Compound & Symmetry & System & Functional & Density of states within about 0.4 eV of the Fermi level [states/eV per atom] \\
\hline
hexagonal Hf$_{5}$Si$_{4}$ & No. 193 & - & DFT-LDA & 0.441 \\
tetragonal Ag$_{2}$CaSr$_{2}$ & No. 127 & $\mathrm{V_{Ca}}^{0}$, 30 atoms per supercell & DFT (PBEsol) & 0.653 \\